Computed values

When aqueous [CrCl2(OH)2(H2O)2]⁻ (octahedral, quartet) is calculated with B3LYP-D4/C-PCM with 12 explicit outer waters, the av. Cr–Cl bond distance is 2.396 Å, the average Cr–O(hydroxide) bond length is 1.941 Å, the average Cr–Ow bond distance is 2.081 Å, the count of donated hydrogen bonds to outer-sphere water is 4 and the hydrogen-bond number NHB (donor: outer waters, acceptor: solute) is 6.